[AM05] SnCu4 (I4/m): theoretical electronic band gap = 0.00 eV
[PET-OMAD-S (machine-learned potential)] InAuSc (F-43m): incompressibility = 89 GPa
[DFT (PBEsol)] AlAuPt2 (P4/mmm): electronic DOS in a window of about ±0.2 eV centered on the Fermi energy = 0.135 states/eV per atom, G_Hill = 89.32 GPa, E_Hill = 236.6 GPa, C11 = 317.5 GPa, C12 = 164.3 GPa, C13 = 184.5 GPa
[HSE06 hybrid DFT] CoPtIrTi (Pmmm): incompressibility = 280 GPa
[r2SCAN meta-GGA] SnSrLi2TeSe3 (Cm): ε(0) = 11.4
[N12] V3MgN (Pm-3m): incompressibility = 189 GPa
[r2SCAN meta-GGA] Y2Ag2Se3S (Cm), at 2 GPa (remark: without LO-TO splitting): highest Γ-point phonon frequency = 289 cm^-1
[HSE12s+SOC] AlNb (P4/nmm): electronic DOS in a window of about ±0.2 eV centered on the Fermi energy = 0.547 states/eV per atom, ⟨v_F⟩ = 4.951 10⁵ m/s